Compound, Space group, System, Functional, Remark, Result
Au2Sr2Ge3, No. 11, "substitutional arsenic impurity at the germanium site (9-fold site), on 1 of 12 sublattice sites", MS0, -, DOS within ~0.4 eV of E_F 0.277 states/eV per atom
Pd2AuIn, P4/mmm, "Zn substituting for Au, 1 in 8", DFT (LDA), doubtful: it includes the strain energy of another functional's geometry, ΔE_sub -0.32 eV